Formula, Case, Theory, Remark, Result
amorphous SiO2, Sb on Si's site, HSE06, this method failed its lab check; a learned potential made the glass; HSE06 spreads holes too much in silica, σ of ε(+1/0) − E_VBM over sites 0.43 eV; σ of ε(0/-1) − E_VBM over sites 0.59 eV; σ of ε(+1/-1) − E_VBM over sites 0.46 eV
a-La2O3, B_La center, HSE06, this method failed its lab check; a learned potential made the glass; the carrier often lies away from the defect, σ of ε(+1/0) − E_VBM over sites 0.22 eV; σ of ε(0/-1) − E_VBM over sites 0.18 eV
amorphous Si2N2O, Br on O's site, HSE06, this method failed its lab check in oxides; a learned potential made the glass, σ of ε(+1/0) − E_VBM over sites 0.70 eV; σ of ε(0/-1) − E_VBM over sites 0.78 eV; σ of ε(+1/-1) − E_VBM over sites 0.68 eV